DFT results

Crystal  Symmetry  Theory  Result
Zr4RuOs3Fe4Sn4  P-43m  HSE  formation energy referenced to the P-43m phases of ZrRuFeSn and ZrOsFeSn -5.151 meV/atom
Zr4OsRu3Fe4Sn4  P-43m  PET-OMat-S (machine-learned potential)  formation energy referenced to the P-43m phases of ZrRuFeSn and ZrOsFeSn 0.434 meV/atom; VRH Poisson's ratio 0.268; isotropic aggregate VP 5.417 km/s; aggregate shear-wave velocity VS 3.051 km/s; θD^el 399.6 K